Computed values

ordered Cs2As0.5P2.5 in #8 was studied in PET-OMat-S (machine-learned potential) (remark: doubtful: the cell and its end members may not have kept one structure), where its mixing energy relative to Cs2As3 and Cs2P3 in the Fmmm structure equals 8.639 meV/atom.